Q: What does RPBE on rescaled r2SCAN geometries give for cleavage through a sheet of interstitial H in the (100) plane of Mo (Im-3m) (2.52 H per nm² or 1 per 4 primitive cells of the plane, neutral cell, cut between atomic planes 1.58 Å apart) (remark: may be of another magnetic state)?
A: The E_seg per H atom (bulk → relaxed cleavage surface, negative values weaken cohesion) is -1.36 eV and the relative change in relaxed work of separation with respect to the pure crystal is -9.1 %.